compound, functional, remark, result
Zn0.9375Cd0.0625S0.375Te0.625/AlAs0.6875Sb0.3125 on InP(110), HSE06 + spin-orbit coupling, this method failed a lab check: barrier for electrons, CBM of AlAs0.6875Sb0.3125 relative to Zn0.9375Cd0.0625S0.375Te0.625 0.194 eV
I4/mmm Ba2ZnN2(001) on Fm-3m PbS(100), r²SCAN+rVV10, -, work of separation per unit area 1.04 J m-2; minimum distance across the interface d_min 2.68 Å; interfacial dipole -3.25 eV
cubic YMg(100)/cubic RuS2(100) interface, r²SCAN+rVV10 with HSE06 band edges, this method failed a lab check: a barrier's change between two metals on one substrate, electron injection barrier 0.29 eV; hole injection barrier 1.46 eV
Fd-3m C(100) on Fm-3m VN(100), r²SCAN+rVV10, carriers leaked into the film; an idealized interface; this method failed its lab check, inverse interface capacitance (electronic and ionic response) -1.5 m²/F; interface contribution to EOT (relaxed ions) -0.5 Å